First-principles data

compound  symmetry  system  theory  remark  result
reaction Ti(C6H6)2* → Ti(C6H6)* + C6H6* on Si-terminated C54-TiSi2(111) precovered with 17.6 Si per nm²  -  lateral cell area: 1.82 nm²  harmonic transition-state theory on rev-vdW-DF2  this method missed its lab check on clean surfaces' barriers; the layer is metastable; DFT didn't follow the whole path  base-10 logarithm of the forward reaction rate constant in s⁻¹ at 200 °C 3.8; base-10 logarithm of the forward reaction rate constant in s⁻¹ at 300 °C 5.6; base-10 logarithm of the forward reaction rate constant in s⁻¹ at 400 °C 6.9; log10 of the reactive sticking probability at 300 °C -1.5
MoOF3 + HF abstraction channel of the gas-phase H + MoOF4 reaction  -  -  CCSD(T)//ωB97X-D3(BJ)  the same calculation in ωB97M-V missed its lab check on transition metals' reaction enthalpies  ΔrH(298 K) -139.5 kJ/mol
diamond cubic Si  Fd-3m  S on Si's site next to interstitial Cl, charge 0, spin 1/2, about Cs symmetry, nucleus: Si with 4 Si at 2.34 to 2.36 Å, 3.44 Å from the atom with the most spin, mean of 2 alike  r2SCAN on HSE06 geometries  -  Voronoi spin population of the atom 0.018 electrons
rutile TiO2 with 2 Y for Ti and 1 O vacancy in 8 formula units  -  lowest arrangement found, (101) film clamped to the lattice of SnO2, space group P1, the ideal rutile cell's axes  r2SCAN+rVV10  not checked against measurements  a 4.769 Å; unit cell parameter b 4.756 Å; cell length c 3.140 Å; Vf.u. 35.40 Å3; maximum deviation of the cell angles from 90° 6.1 °
bare TiN(100) surface  -  reaction MoCl5 → MoCl4* + Cl* at a full inhibitor layer of butyltrihydroxysilane (bound by Si(nBu)(OH)3 → SiC4H11O3* + ½ H2; 5.6 per nm²), A = 1.78 nm², P = 10 Pa  transition-state theory on rev-vdW-DF2//r2SCAN+rVV10  not checked against measurements; a surface atom is drawn up, over an unknown barrier; from a constrained structure, not a true saddle; with estimated vibrations  log10 of the reaction probability at 400 °C -43.6
Mo adatom on freestanding h-BN monolayer with one B vacancy and 3 O substituents on its rim  -  at its landing site  r2SCAN+rVV10  -  q_Bader(Mo) 0.08 e; Mo magnetic moment (Hirshfeld) 5.66 μ_B; total spin moment of the cell 6 μ_B; shortest Mo–O distance d_min 2.96 Å
aluminum interstitial in amorphous Ti42C17N41  -  largest interstitial voids as initial sites, relaxed, arithmetic mean over sites  r²SCAN  a learned potential made the glass  Bader effective charge of Al at its stable site, positive for electron loss 2.48 e; atomic volume of Al at its relaxed site from Bader analysis 4.0 Å3; magnetic moment of Al at its equilibrium site 0.0 μ_B; nearest-neighbour distance from Al at its equilibrium position 1.88 Å
Σ25 (710)/[001] symmetric tilt boundary in a bcc Mo bicrystal  -  -  PBEsol  not checked against measurements  work of separation, W_sep 5.41 J/m2
reaction 2 Co(CO)3(NO)(g) + 1/2 Si2Cl6(g) + 13/2 H2(g) → Co2Si(s) + 6 CO(g) + 3 HCl(g) + 2 NH3(g) + 2 H2O(g)  -  -  ωB97M-V with measured sublimation enthalpies and rev-vdW-DF2's formation energy of the solid  this method missed its lab check  reaction enthalpy at 298 K -6.22 eV
gaseous IrCp(C2H4)(CO)  -  -  PBE0-D3(BJ)  -  shortest center-to-ligand Ir-C distance 1.817 Å; r_max(Ir–C), central atom to ligand 2.279 Å; partial charge on the central Ir from IAO population analysis 0.76 e; Bader partial charge on the Ir centre 0.57 e
initially bare InP(110), after adsorbing 20.4 F per nm²  -  1.47 nm² cell  r2SCAN+rVV10  a rebuilt layer, which a real surface needn't reach  broken backbonds per supercell 12
O vacancy decorated with 2 H atoms near the amorphous Al2O3/amorphous InGa3Zn2O8 interface  -  distance from interface 1 into the amorphous InGa3Zn2O8: 1.1 Å  r²SCAN  one site in one model; a lower structure may be missing; the passivant doesn't stay bonded at the defect; includes a wider rearrangement of the stack; not checked against measurements  binding energy of 2 H relative to free atoms (positive = bound), with the Fermi level at the valence band maximum of amorphous InGa3Zn2O8 8.13 eV; energy released on binding 2 free H atoms, for EF at mid-gap of amorphous InGa3Zn2O8 6.42 eV
Cl-covered Si0.5Ge0.5(001) 2×1 surface, epitaxially strained by −2.0% to match Si  -  reaction H2(g) + Cl* → H* + HCl(g) (exchange with a surface group; the two bonds swap partners) at a surface Si atom, lateral cell area of 2.36 nm²  rev-vdW-DF2//r2SCAN+rVV10  not checked against measurements; one random arrangement of the alloy  transition-state energy relative to the adsorbed state 1.90 eV; energy of the transition state above the separated reactants 1.86 eV; reverse reaction barrier relative to the adsorbed product state 1.28 eV
bare W(110)  -  surface W atom (bonded to 10 W, and to O of the adsorbate; level with the adsorbate-free surface's top heavy atom; one of 4 alike) beside reacted O2 (split into 2 × O (on W)), coverage 0.88 per nm²  RPBE ΔSCF on r2SCAN+rVV10 geometries  its lab check passed, but had no case like this; other products may be lower  W 4f7/2 BE (vs. EF, one-point calibration to experiment) 31.41 eV; W 4f7/2 chemical shift referenced to the substrate's own W 4f7/2 line 0.02 eV
β-Si3N4(0001) with 6.0 NH2 and 6.0 NH per nm²  -  reaction N-BCl2* + NH3 + NH3 → N-BCl(NH2)* + NH3·HCl (co-reactant's ligand exchange; following N-H* + BCl3 → N-BCl2* + HCl; the grafted B is bonded to one NH of the surface), 1.50 nm² cell  transition-state theory on HSE06-D3(BJ)//r2SCAN+rVV10  r2SCAN+rVV10 missed its lab check on barriers; the products lie above the transition state  log k (base 10, s⁻¹) referenced to the adsorbed state, T = 100 °C 7.8; log k (base 10, s⁻¹) referenced to the adsorbed state, T = 200 °C 8.8; log k (base 10, s⁻¹) referenced to the adsorbed state, T = 300 °C 9.5; log k (base 10, s⁻¹) referenced to the adsorbed state, T = 400 °C 10.0
GaN(10-10), with one NH2 on each top Ga and one H on each top N  -  N atom (in C6H6N; bonded to H and C, and to Ga of the surface; accepting an H bond from N, donating an H bond to N) of the adsorbed product of the step NH2* + aniline → NHPh* + NH3, coverage 1.01 per nm²  r2SCAN on r2SCAN+rVV10 geometries  the product may have lower forms  N Bader charge (ground state) -1.41 e; q_Bader(N) with the core hole (hole charge included) -1.29 e; ΔN_Bader of the adsorbate (core-hole state minus ground state, overestimates charge transfer) 0.28
O-site Cl dopant in a-InGaZnO4 (270 K/ps quench)  -  original O coordination: 1 Ga at 1.83 Å, 1 Zn at 2.02 Å, 2 In at 2.14 and 2.21 Å, electron chemical potential at the CBM, referred to half a molecule each of Cl2 and O2  HISS  a learned potential made the glass; not checked against measurements; one site in one model  E_form, charge state +1 3.63 eV
wurtzite AlN with Cr on 16.7% of the cation sites  -  stress-free, one quasi-random Al40Cr8N48 cell  r2SCAN+rVV10  -  effective coordination of Al atoms 4.0; mean bond distance of Al to its bonded neighbours 1.889 Å; effective coordination of Cr atoms 4.0; mean bond distance of Cr to its bonded neighbours 1.960 Å; effective coordination of N atoms 4.0; mean bond distance of N to its bonded neighbours 1.899 Å
bare RuAl(110)  -  Cl atom (bonded to Al and 2 Ru of the surface; one of 2 alike) of reacted NbCl5 (split into Cl3Nb (on Al and Ru) and 2 × Cl (on Al and Ru)), coverage 1.00 per nm²  r2SCAN ΔSCF on r2SCAN+rVV10 geometries  its lab check passed, but had no case like this; other products may be lower  Cl 2p3/2 BE (vs. EF, one-point calibration to experiment) 198.81 eV
wurtzite AlN with Ca on 12.5% of the cation sites and Zr on 12.5% of the cation sites  -  stress-free, one quasi-random Al36Ca6Zr6N48 cell, single domain  r2SCAN+rVV10  this method missed its lab check  piezoelectric tensor component d33 13.4 pm/V; piezoelectric tensor component d31 -5.2 pm/V; piezoelectric tensor component d15 -3.2 pm/V; effective piezoelectric coefficient d33,f of a clamped film along c 8.35 pm/V
alpha-Ga2O3  R-3c  Sb on Ga's site, charge +2  HSE06  -  on-site IFC of Sb (softest axis) 38.9 eV/Å²; intermediate principal value of the onsite force-constant tensor Φii of the antimony atom 43.4 eV/Å²; on-site spring constant k_max of antimony in the direction of greatest stiffness 43.4 eV/Å²
gas-phase reaction e + OsOCl → OsO + Cl⁺ + 2e  -  -  CCSD(T)//ωB97X-D3(BJ)  not checked against measurements; some of this molecule's thresholds have a large triples correction; a ground state's spin is unsure; lacks the spin-orbit correction  reaction threshold energy from thermochemistry at 0 K 17.27 eV
tetragonal (P42/nmc) ZrO2 with Cd on 6.25% of the cation sites and compensating vacancies on 3.12% of the O sites  -  stress-free, one quasi-random Zr30Cd2O62 cell  HSE06 on r2SCAN+rVV10 geometries  not checked against measurements  E_HOMO − E_HOMO(polar Pca2_1 phase), anion-aligned -0.04 eV; ΔE_CBM vs polar Pca21 phase (anion alignment) 0.40 eV
zincblende gallium arsenide  -  I replacing As, q = +2  HSE06  -  I–Ga distance to the 4 nearest Ga neighbors 2.84 Å; stretching force constant between iodine and each of its 4 nearest gallium atoms 1.3 eV/Å²
gas-phase dissociative ionization e⁻ + SiH3(dmae) → SiH3⁺ + dmae + 2 e⁻  -  dmae: 2-dimethylaminoethoxo  PBE0-D3(BJ)//ωB97X-D3(BJ)  not checked against measurements  reaction threshold energy from thermochemistry at 0 K 12.61 eV
iridium  No. 225  suspended (111)-oriented film, 1.11 nm in thickness,, 5 atomic layers thick, top surface covered by an ordered hydrogen overlayer at 7.8 atoms nm⁻², T = 300 K, current ∥ [10-1]  RPBE on rescaled r2SCAN geometries  not checked against measurements  ballistic Landauer conductance per unit width at μ − EF = -0.2 eV 21.4 G₀/nm; ballistic Landauer conductance per unit width at μ − EF = -0.1 eV 22.1 G₀/nm; ballistic Landauer conductance per unit width at μ − EF = +0.1 eV 20.0 G₀/nm; ballistic Landauer conductance per unit width at μ − EF = +0.2 eV 19.8 G₀/nm
Si-for-Mo substitution in a metal-insulator-metal structure (Mo(110) electrodes, amorphous SiO2, 1.8 excess O per nm²)  -  interface 1, electrode-side interfacial plane, coordination 6 Mo + 2 O, 8.9×10^13 cm^-2  LAK  one site in one model; includes another atom's leaving its site  Bader charge of the Si atom -0.69 e
MoCl3I → MoCl2I + Cl (gas phase)  -  -  ωB97M-V//ωB97X-D3(BJ)  not checked against measurements  BDE at 0 K 3.35 eV
gas-phase dissociative electron attachment e⁻ + GaMe(OMe) → Ga(OMe) + CH3⁻  -  -  CCSD(T)//ωB97X-D3(BJ)  not checked against measurements  reaction threshold energy from thermochemistry at 0 K 0.81 eV
gaseous WH4  -  name: tungsten tetrahydride  PBE0-D3(BJ)//ωB97X-D3(BJ)  not checked against measurements  IE_v 8.95 eV; adiabatic ionisation potential (AIP) 8.94 eV; EA (vertical) 0.58 eV; EA_adiab 0.96 eV; vertical detachment energy (VDE) of the anion 1.38 eV
gas-phase dissociative ionization e⁻ + SiH3(CH2SiMe3) → SiH3⁺ + CH2SiMe3 + 2 e⁻  -  -  B2GP-PLYP-D3(BJ)//ωB97X-D3(BJ)  not checked against measurements  reaction threshold energy from thermochemistry at 0 K 11.72 eV
gaseous SiEtCl2  -  name: dichloro(ethyl)silicon  r2SCAN-D4//ωB97X-D3(BJ)  this method's mean absolute error is over its lab check's limit  EA_adiab 1.97 eV